Calculated properties

r2SCAN+rVV10 gives As1 Cu1 Se1 Te1 [Pnma, No. 62] a formation enthalpy of -0.08 eV/atom.
DFT-r2SCAN predicts that C2 N1 O2 Sc6 [C2/m, No. 12] (spin-orbit: if heavy) has a ρ(300 K) for 8 nm × 8 nm wire (r2SCAN, SOC-corrected where applicable) of 33.1 μΩ·cm.
DFT-r2SCAN gives Mn1 P5 Si1 [Cm, No. 8] a total (electronic + ionic) dielectric constant of 21.9.
r2SCAN+rVV10 gives W2B3 [R-3m] a net spin moment of 0.00 μB per atom.
r2SCAN+rVV10 predicts that Pt2HfS6 [P-31m] has a net spin moment of 0.00 μB per atom.
In experiments on TiO2 (phase not stated), the cohesive energy is 1913 kJ/mol (enthalpy of atomisation at 298.15 K). In experiments on TiO2 (rutile, P42/mnm), the density is 4.2 g/cm³ (specific gravity). DFT-r2SCAN predicts that TiO2 [C2] has a density of 3.42 g cm⁻³ and a crystal binding energy relative to isolated atoms of 6.71 eV/atom.
DFT-r2SCAN gives Al1 B1 Be1 S4 [I-4, No. 82] a total (electronic + ionic) dielectric constant of 7.3.
DFT-r2SCAN predicts that the Al4 Ba1 Cu4 (103) surface [I4/mmm, No. 139] has a work function Φ of 3.71 eV.
DFT-r2SCAN gives Ag6 Li5 Mg2 Nb5 Sn2 [P4/mmm, No. 123] a volume per atom of 17.6 Å^3/atom.
r2SCAN with the gap of HSE06, with independent particles gives half-Heusler TiNiGe a film k at 365 nm of 2.84 and a 365 nm refractive index (RI) of the film of 3.47.
r2SCAN+rVV10 predicts that Na2ZnI4 [Pnma] has a calculated energy band gap of 3.85 eV.
In experiments on CdSnAs2 (I-42d), the thermal conductivity is 4 W/(m K) (chalcopyrite, 300 K). DFT-r2SCAN gives chalcopyrite CdSnAs2 [I-42d, No. 122] (temperature: 300) (remark: without scattering by electrons) a lattice thermal conductivity along the most conductive direction at room temperature (BTE, r2SCAN) of 8.73 W/m·K, a lattice contribution to the thermal conductivity at room temperature (directional average, single isotope per element, r2SCAN + BTE) of 8.84 W/m·K, a κL along a at room temperature (BTE, r2SCAN) of 8.73 W/m·K, a lattice contribution to the thermal conductivity along b at room temperature (Boltzmann transport, r2SCAN meta-GGA) of 8.73 W/m·K and a lattice contribution to the c-axis thermal conductivity at room temperature from Boltzmann transport theory at the r2SCAN level of 8.72 W/m·K.